Calculated properties

1. clean amorphous InGaZnO4 surface, reaction H2O → OH* + H* (dissociative adsorption), 1.16 nm² cell: r2SCAN+rVV10 (remark: one patch of a glass that a learned potential made; charges from the smooth valence density) atoms-in-molecules (Bader) charge on the reacting zinc in the activated complex 1.31 e, atoms-in-molecules (Bader) charge on the reacting hydrogen in the activated complex 0.64 e
2. m-hafnia, point defect Al_Hf, charge -1, no free-carrier scattering, 1e20 defects/cm³, averaged over directions: HSE06 (partly with r2SCAN force constants) + T-matrix and Boltzmann transport (remark: the same calculation in r2SCAN missed its lab check on dopants that give free carriers; the host's anharmonic force constants fit less well than usual) phonon thermal conductivity at room temperature with the defect's mass mismatch but unchanged force constants 12.2 W m⁻¹ K⁻¹
3. Ga2O3 in the amorphous state, O atom (bonded to 3 Ga; 3.51 Å from the defect) at an O vacancy holding one H (charge -1; as H on metal; the missing O was bonded to 4 Ga; nearest metals Ga at 1.2 Å, Ga at 1.5 Å, Ga at 3.2 Å, Ga at 3.4 Å and Ga at 3.4 Å): r²SCAN (remark: not checked against measurements; a learned potential made the glass; metals trap two of the electrons, and in HSE06 such forms are almost never as stable as charge +1; without the cell's charged background, about 0.2 eV higher per unit of positive charge; with the core hole its sign may differ) initial-state ΔBE(O 1s) vs. the O mean in the defect-free film 0.06 eV, O 1s BE shift (initial state only, same atom, defective minus pristine) -0.20 eV
4. Cu-doped (10-12)[1-210] symmetric tilt GB in hcp Ru, one solute atom per 0.69 nm²: GGA-PBEsol (remark: only its sign in r2SCAN was checked against measurements) Rice-Wang strengthening energy per solute atom (positive = strengthening, negative = embrittling), solute left at its as-cleaved site -0.24 eV
5. methylated amorphous SiO2 as a model for SiOCH, with 2.8 Si–CH3 nm⁻² and 1.4 OH nm⁻², reaction O-H* + IiPr → O* and (IiPr·H)* (IiPr = 1,3-diisopropylimidazol-2-ylidene), 1.45 nm² cell: ωB97M-V//r2SCAN+rVV10 with a CCSD(T) cluster correction (remark: not checked against measurements; one patch of a glass that a learned potential made; the slab may have a lower form) energy change of reaction from isolated reactants to adsorbed products -1.56 eV
6. aluminum nitride, point defect Pt_i: r2SCAN with HSE06 band edges (remark: a lower state may be missing; a further charge may be stable) highest stable charge q 4 e, lowest stable defect charge state -2 e
7. gas-phase dissociative ionization e⁻ + c-C4F7 → C4F6 (SMILES FC1(F)[C]C(F)(F)C1(F)F) + F⁺ + 2 e⁻, parent molecule: heptafluorocyclobutyl radical: B2GP-PLYP-D3(BJ)//ωB97X-D3(BJ) (remark: not checked against measurements) thermochemical reaction threshold ΔE(0 K) 22.56 eV
8. copper in Fm-3m, adsorbed O* on the (100) facet, unreconstructed, with the step along [011], on the vicinal (9 -1 1) surface with terraces 11.4 Å wide, one O per 7.6 Å of step, with O at the step, bonded to 2 Cu of the step's edge and 2 Cu of the terrace: GGA-PBEsol vertical position with respect to the bulk-terminated step edge (positive upward) 0.80 Å, in-plane offset Δx from the unrelaxed step edge in the step-down direction -1.25 Å, d_min(O-Cu) 1.95 Å
9. non-crystalline Si3N4 with 4.3 surface NH2 and 4.3 surface NH per square nanometer, reaction [C5H7O2]* + Hf(OiPr)4 → OiPr* + [C5H7O2]Hf(OiPr)3 (Hf(OiPr)4 = tetraisopropoxohafnium) at a full inhibitor layer of acetylacetone (enol) (bound by Hacac + NH2* → C5H7O2* + NH3; 3.4 per nm²), less one molecule per cell,, 1.16 nm² cell: HSE06-D3(BJ)//r2SCAN+rVV10 (remark: not checked against measurements; crowded by its periodic images; its edge-sharing tetrahedra may be unusually reactive; one patch of a glass that a learned potential made; the slab has a lower form) transition-state energy relative to the adsorbed state 3.22 eV
10. a Si dangling bond (backed by two Si and one O) near the interface of Al2O3/SiO2 on Si(001), 0.5 Å into the Si from interface 4, the lower (001) face of Si against SiO2, Fermi level at the VBM of Si, against H2 molecules: HSE (remark: one site in one model; not checked against measurements) ΔE_f (q = +1) from the H-terminated site 0.84 eV, ΔE_f (q = 0) from the H-terminated site 1.27 eV, ΔE_f (q = -1) from the H-terminated site 2.56 eV
11. a-In-Ga-O (cation ratio In:Ga = 3:1), O atom (of a hydroxyl; neighbours Ga at 1.92 Å (which has 3 O), In at 2.32 Å (6 O), In at 2.34 Å (6 O); H at 0.970 Å; 0.97 Å from the defect) at an O vacancy holding two H (charge +2; as one H on metal and a hydroxyl; the missing O was bonded to 2 In and 2 Ga; nearest metals Ga at 2.0 Å, In at 2.2 Å, Ga at 2.2 Å, In at 2.7 Å and Ga at 3.4 Å): LAK ΔSCF on r2SCAN geometries (remark: a learned potential made the glass; without the cell's charged background, about 0.2 eV higher per unit of positive charge) XPS chemical shift ΔE_b of the O 1s level relative to its mean in the defect-free film 2.56 eV
12. WCl6/α-Al2O3(0001) (clean surface), coverage 0.73 per nm², reacted: split into WOCl5 (with O from the surface, on Al) and Cl (on Al), 1 W-Cl bond opened: rev-vdW-DF2//r2SCAN+rVV10 (remark: not checked against measurements; other products may be lower) reactive adsorption energy from the gas (negative if exothermic) -3.02 eV